Calculated properties

| crystal | case | functional | remark | Bader charge of W (ground state) [e] | Bader charge of W (with the core hole, counting its charge) [e] |
|---|---|---|---|---|---|
| pristine tungsten (110) substrate | surface W atom (bonded to H and 10 W; level with the adsorbate-free surface's top heavy atom; one of 2 alike) beside reacted SiHMe3 (split into C3H9Si (on W) and H (on W)), coverage 0.88 × 10¹⁴ cm⁻² | r²SCAN on r²SCAN+rVV10 geometries | other products may be lower | 0.06 | -0.51 |